First-principles data

r2SCAN on HSE06 geometries predicts that S on N's site in beta-Si3N4 (space group P63/m) (charge -2, spin 1/2, on the N site with 3 Si at a mean 1.74 Å, about C1 symmetry, nucleus: Si with 3 N at 1.77 to 1.85 Å and 1 Si at 2.44 Å, 3.03 Å from the atom with the most spin) (remark: this charge is never the stable one; the isotropic part lacks core polarization) has a Si-29 contact hyperfine constant of -17.0 MHz and an anisotropic ²⁹Si hyperfine constant b (A∥ = a + 2b) of -12.3 MHz.